Calculated properties

## amorphous Ge5Se95
r²SCAN with HSE06's shift results
remark: a learned potential made the glass
refractive index at 1550 nm: 2.599

## Se-S-As glass (27 at.% S and 5 at.% As, balance Se)
r²SCAN with HSE06's shift results
remark: a learned potential made the glass
refractive index at 1550 nm: 2.476

## Te-Si glass (21 at.% Si, balance Te)
r²SCAN with HSE06's shift results
remark: a learned potential made the glass
refractive index at 1550 nm: 3.584

## Te-Si glass (36 at.% Si, balance Te)
r²SCAN with HSE06's shift results
remark: a learned potential made the glass
refractive index at 1550 nm: 2.895

## Te-Si-Sb glass (26 at.% Si and 5 at.% Sb, balance Te)
r²SCAN with HSE06's shift results
remark: a learned potential made the glass
refractive index at 1550 nm: 3.169

## Ge-Se-Te-As glass (37 at.% Se, 20 at.% Te and 6 at.% As, balance Ge)
r²SCAN with HSE06's shift results
remark: a learned potential made the glass
refractive index at 1550 nm: 3.410

## amorphous As39Ge11Sb11Te39
r²SCAN with HSE06's shift results
remark: a learned potential made the glass
refractive index at 1550 nm: 4.441

## Se-Sb-Sn-Ag glass (25 at.% Sb, 15 at.% Sn and 10 at.% Ag, balance Se)
r²SCAN with HSE06's shift results
remark: a learned potential made the glass
refractive index at 1550 nm: 3.936

## GeTeSe8 glass
r²SCAN with HSE06's shift results
remark: a learned potential made the glass
refractive index at 1550 nm: 2.789

## Ge-Sb-Se glass (33 at.% Sb and 30 at.% Se, balance Ge)
r²SCAN with HSE06's shift results
remark: a learned potential made the glass
refractive index at 1550 nm: 4.793

## Ge-Se-Si glass (39 at.% Se and 11 at.% Si, balance Ge)
r²SCAN with HSE06's shift results
remark: a learned potential made the glass
refractive index at 1550 nm: 3.651

## Si-S-Se-Ge glass (25 at.% S, 24 at.% Se and 23 at.% Ge, balance Si)
r²SCAN with HSE06's shift results
remark: a learned potential made the glass
refractive index at 1550 nm: 2.681